First-principles data

| Formula | Symmetry | Case | Theory | Fermi surface complexity factor at 300 K for an electron concentration of 10²⁰ cm⁻³ | n-type power factor anisotropy at 300 K (best-axis peak over worst-axis value at the same doping) | p-type Nv*K* at 300 K and a carrier density of 10²⁰ cm⁻³ | Thermoelectric power factor (PF) anisotropy ratio, best/worst axis, with hole doping optimised for the best axis (T = 300 K) |
|---|---|---|---|---|---|---|---|
| ZrAuIn | F-43m, no. 216 | temperature: 300, doping: 20 | DFT-r2SCAN | 3.8 | 1.0 | 2.1 | 1.0 |
| BaSi2-type BaGe2 | - | temperature: 300, doping: 20 | DFT-r2SCAN | 3.2 | 3.4 | 1.5 | 3.3 |